Calculated properties

crystal	space group	system	method	lattice contribution to the thermal conductivity parallel to a [W/(m K)]	lattice thermal conductivity along the b axis [W/(m K)]	κ_lat (c axis) [W/(m K)]
β-MnO2	P42/mnm	at 600 K	r²SCAN+U	20	20	38
Zn2PdF6	P-31m, no. 162	for T = 300 K	r2SCAN	6.7	6.7	5.7